Calculated properties

Within DFT (PBE), the L10 PtZn(102) surface in P4/mmm is found to have a surface energy of 1.46 J/m².
Within r2SCAN meta-GGA, the DyIrSi3(213) surface in I4mm is found to have a surface energy of 1.45 J/m².
Ge-doped GaAs (1.5×10¹⁴ cm⁻³) under +0.6% strain was studied in effective-mass theory with HSE06 parameters and dopant level, where its binding energy equals 25.9 meV and its rms radius equals 3.67 nm.
The (112) surface of MgRhZn2 in I4/mmm was studied in RPBE, where its adsorption energy of H by RPBE equals -0.30 eV, its adsorption energy of CO by RPBE equals -1.60 eV and its adsorption energy of H less that of CO by RPBE equals 1.30 eV.
CaY2SnC in P4/mmm was studied in r2SCAN meta-GGA, where its formation energy equals -0.69 eV per atom.
Within DFT (PBE), LiCaHf2Sn2 in P-4m2 is found to have a density of 7.62 g/cm³, an energy above competing phases of 255 meV/atom, a cohesive energy of 3.98 eV/atom and a states at Fermi level of 0.61 per eV per atom.
Within r2SCAN+rVV10, HgZn2F6 in Pnma is found to have an electron effective mass of 0.46 electron masses.
ZrAu2 in I4/mmm was studied in r2SCAN+rVV10, where its largest atomic moment equals 0.21 μB, its magnetisation equals 0.00 T, its size of the spin polarisation at Fermi level equals 0.0 % and its lead of parallel spins over the best other order equals -1 meV per magnetic atom.
Within r2SCAN meta-GGA, Ni2In2Ga in P-3m1 is found to have a bulk modulus of 119 GPa.
Within r2SCAN meta-GGA, Nd3AlTi3O12 in P1 (remark: 4f levels left out) is found to have a calculated band gap of 2.78 eV.
Within r2SCAN+rVV10, ordered PbI0.5Br2.5 in Pc is found to have a magnetic moment of 0.00 μB per atom.
Within r2SCAN+rVV10, ordered RbI0.25Cl0.75 in Im-3m is found to have a magnetic moment of 0.00 μB per atom.